First-principles data

crystal; system; theory; remark; valence band maximum below the vacuum level [eV]
Bi2Sb4Te9; 2D slab; r²SCAN; -; 5.25
Mo2SeTe3; sheet, +0.5% uniaxial strain along a shortest lattice vector; PBEsol; doubtful; 5.14
Bi2SeTe2; 2D slab; PBE; -; 5.20
InGaSeTe; sheet, -1.2% biaxial strain in its plane; AM05; doubtful; 4.77
Sb2AsPO8; sheet; HSE06@PBE; doubtful; 7.38
BiSbS3; 2D slab; WC; doubtful; 6.04
Bi3SbS3Te3; 2D slab, +1% in-plane biaxial strain; PBE; doubtful; 5.73
Si3C5; 2D slab, -1.6% in-plane biaxial strain; r²SCAN; doubtful; 4.87
Sn2CO2; 2D slab, +1.5% in-plane biaxial strain; PBE; -; 7.08
Zr2S3Se; 2D slab; r²SCAN; -; 6.47
Mo3SSe5; 2D slab; PBE; doubtful; 5.30
In2SeS; sheet, +1.2% biaxial strain in its plane; PBEsol; doubtful; 6.23